{"formula": "Bi₂Sb₂As₃Br₃", "sg": "#8", "case": "-2.4% uniaxial strain along [010]", "xc": "PBE+D3(BJ)", "V/N [A^3/atom]": 28.1}
{"formula": "manganese cobalt palladium germanide (Mn₂CoPdGe₂)", "sg": "#187", "xc": "PBEsol", "V/N [A^3/atom]": 13.0}